pristine In₀.₅Ga₀.₅As(110), etch step CHF3(g) → CHF2 (on 1 As) + F (on 1 Ga) (CHF3 breaking its C-F bond), periodic slab with a lateral area of 1.46 nm² by r2SCAN+rVV10 (remark: the alloy is an ordered stand-in) → scissile F–C bond length in the transition structure 1.95 Å, transition-state imaginary frequency ν‡ (lower limit) 525 cm⁻¹